Computed values

| crystal | space group | case | method | electron affinity [eV] |
|---|---|---|---|---|
| K2MnP2S6 | P2_1/c, No. 14 | (0 0 1) surface plane, top layer 2 S, then P, from the bulk band edges | r2SCAN+rVV10 | 3.45 |
| LaMoO4F | C2/m | (110) surface, ending in half a plane of O over half a plane of O and Mo, from the bulk band edges | r2SCAN | 4.43 |
| AgNb2PS10 | C2/c | (100) surface, ending in S over 2 S, from the bulk band edges | HSE06 | 3.50 |
| hübnerite (manganese(II) tungstate) | - | (0 1 0) surface plane, top layer 2 O, then Mn, from the bulk band edges | r2SCAN+U | 3.38 |
| Ag2HgSiTe4 | I-42m, No. 121 | (1 1 2) surface plane, top layer Te, then Ag2HgSi, from the bulk band edges | r2SCAN+rVV10 | 5.48 |
| Ca2MgAl2Si3O12 | P-1 | (010) surface, ending in 2 O over MgAlO2, from the bulk band edges | r2SCAN | 1.80 |
| Sr5Al2As6 | Pbam, No. 55 | (1 1 0) surface plane, top layer Al, then As, from the bulk band edges | r2SCAN+rVV10 | 3.88 |
| SrMnSeO6 | P312, No. 149 | (11-20) surface plane, top layer O, then O and O, from the bulk band edges | HSE06 | 4.29 |
| C12H12CdN12 | P-1, No. 2 | (0 0 1) surface plane, top layer H (out of CH), then N, C, H, C, NH, H, C, NH, C, H, H, C, NH, C, H, NH, C, H, C, N, N, CH and C, from the bulk band edges | HSE06 | 1.16 |
| scheelite-type scandium orthovanadate | I4_1/a, No. 88 | (1 1 2) surface plane, top layer O, then 2 O, from the bulk band edges | r2SCAN | 5.14 |
| AgCu2PS4 | Pmn2_1, No. 31 | (1 2 0) surface plane, top layer CuS, then Ag, S and 2 S, from the bulk band edges | r2SCAN | 3.64 |
| Ca3ZnO4 | P4/mmm, No. 123 | (1 1 1) surface plane, top layer CaO, then CaO and ZnO, from the bulk band edges | r2SCAN | 1.14 |
| orthorhombic germanium(IV) sulfide | - | (1 1 1) surface plane, top layer S, then Ge and S, from the bulk band edges | r2SCAN+rVV10 | 4.01 |
| Ba2CaB6O12 | R-3c | (10-110) surface, ending in O over O and O, from the bulk band edges | HSE06 | 0.86 |
| paraelectric hexagonal YMO | P6_3/mmc, No. 194 | (10-10) surface plane, top layer MnO2, then Y2O2, from the bulk band edges | r2SCAN+U | 3.93 |
| Al4SiC4 | P63mc | (21-30) surface, ending in Al3C2 over Al2Si2C4, from the bulk band edges | r2SCAN | 3.18 |